Computed values

crystal; symmetry; case; method; remark; WF [eV]
KTl; -; film, in (11-20) orientation,, ca. 11 Å thick; LDA; -; 2.1
Zr2NbPd; P4/mmm; (110)-oriented surface, 9.5 Å thick film; HSE06; -; 4.0
CoNiZnGe; F-43m; (110)-oriented surface, 6.0 Å thick film; BEEF-vdW; -; 5.0
Nb2WSi2; P4/mbm; (100) surface, 9.8 Å film; MS-PBEl; -; 4.3
Sc3Te2Se2; C2/m; (110)-oriented surface, 11.1 Å thick film; PBEsol; -; 4.3
CuAuSn; I4/mmm; (100) surface, 8.2 Å film; r2SCAN; doubtful: the k-mesh, or the interpolation on it, may be too coarse; 4.5
Mn2FeSn; F-43m; (110)-oriented surface, 4.2 Å thick film; LDA; -; 4.1
Sc3NiGa3Ge2; P-62m; (10-10)-oriented surface, 5.7 Å thick film; PBEsol; -; 3.8
TiTaO4; P2/c; (001)-oriented surface, 7.5 Å thick film; r2SCAN; -; 3.8
Hf2Zn; I4/mmm; (100)-oriented surface, 8.0 Å thick film; r2SCAN; -; 3.6
Ti3Ni; Cmcm; (001)-oriented surface, 6.1 Å thick film; HSE06; -; 4.0
IrCo4; I4/m; (101)-oriented surface, 8.9 Å thick film; SCAN+rVV10; -; 4.8
TiSnS3Se; Imm2; (110)-oriented surface, 5.0 Å thick film; optB88-vdW; -; 5.3
Zr3Sn; Pm-3m; (111)-oriented surface, 10.2 Å thick film; HSE06; -; 4.2
SrAgAl2Si; Imm2; (010) surface, 10.9 Å film; PBEsol; -; 3.7
Rh2Pd; P-3m1; (0001)-oriented surface, 6.6 Å thick film; PBEsol; -; 5.3
CrSb3S8; R-3m; sheet, 2 layers; r2SCAN; -; 5.5
Sc4TiAs5; -; (100) film, about 8 Å thick ({310} on the underlying cubic axes), with Mg for the outermost Sc; HSE06; -; 4.8
Sc3Te4; C2/m; (110)-oriented surface, 7.8 Å thick film; HSE06; -; 4.0
TaRh3; P63/mmc; (0001)-oriented surface, 6.6 Å thick film; r2SCAN; -; 5.0
Ta2MoCo; P4/mmm; (110) surface, 4.5 Å film; vdW-DF-C09; -; 4.2
HfTaNb2S8; -; sheet; PBEsol; -; 5.6
CaIn2SnBi2; Pmc21; (110)-oriented surface, 8.5 Å thick film; PBEsol; -; 3.6
IrAl3; P63/mmc; (0001)-oriented surface, 15.5 Å thick film; r²SCAN+rVV10; -; 3.8